First-principles data

r2SCAN gives tetragonal MnFe3Rh4 (P4/mmm) a calculated VBM–CBM gap of 0.00 eV.

r2SCAN predicts that hexagonal AcCd5 (P6/mmm) has a calculated VBM–CBM gap of 0.00 eV.

r2SCAN predicts that CoRhIr2 (Cm) has a calculated VBM–CBM gap of 0.00 eV.

HSE06 predicts that monoclinic Rb3Sm2TbTe6 (C2/m) (remark: 4f levels left out) has a calculated VBM–CBM gap of 1.91 eV.

HSE06 gives monoclinic Na2CeThSe4 (P2/m) a calculated VBM–CBM gap of 0.00 eV.

HSE06 gives BaEu6H2Si3B6O26 (P6mm) a calculated VBM–CBM gap of 3.29 eV.

r2SCAN gives orthorhombic LaAu2Al4 (Pnma) a calculated VBM–CBM gap of 0.00 eV.

r2SCAN predicts that hexagonal YbPt2B (P6222) has a calculated VBM–CBM gap of 0.00 eV.

HSE06 predicts that CuCrTiS4 (P2) has a calculated VBM–CBM gap of 1.01 eV.

HSE06 gives monoclinic C8H8N2Se (P21/c) a calculated VBM–CBM gap of 3.88 eV.

r2SCAN gives monoclinic La2Fe2Si2N (C2/m) a calculated VBM–CBM gap of 0.00 eV.

r²SCAN+rVV10 gives orthorhombic Sr2MnGeSe5 (Cmc21) a calculated VBM–CBM gap of 0.00 eV.

HSE06 predicts that orthorhombic Sc3BS6 (Cmc21) has a calculated VBM–CBM gap of 2.44 eV.

HSE06 predicts that rhombohedral LaYCl6 (R-3) has a calculated VBM–CBM gap of 5.98 eV.

HSE06 gives orthorhombic YMoN2 (Pnma) a calculated VBM–CBM gap of 0.00 eV.

r2SCAN gives hexagonal Pd6In2Bi (P-62m) a calculated VBM–CBM gap of 0.00 eV.